Computed values

* initially bare Si(100), with buckled dimers (p(2×2)), then modified (added F: 13.5 per nm²), recoil ejection of F from the surface, kick along the outward normal to the F atom, which has 1 F-Si bond to the surface and is outermost, 1.18 nm² cell at 0 K: r2SCAN (remark: this method missed its lab check on differences between elements' cohesive energies) frozen-atom removal energy (to take neutral F far away with every atom frozen) 5.76 eV